hexagonal Gd2O2S (P-3m1) by HISS -> magnetic moment 2.8 μ_B/atom
CrAl4, (101) film, about 12 Å thick ({215} on the underlying tetragonal axes), with Au for the outermost Al by PBEsol -> theoretical band gap 0.0 eV
UPtGe (Imm2, no. 44), (100) surface, 4.3 Å thin film by PBEsol -> magnetic moment 0.7 μ_B/atom
YScPt₄Al₂ (P-6m2, no. 187), Ge incorporated on the Al sublattice, site fraction 1/8 by AM05 (remark: doubtful: it includes the strain energy of another functional's geometry) -> ΔE_sub 0.6 eV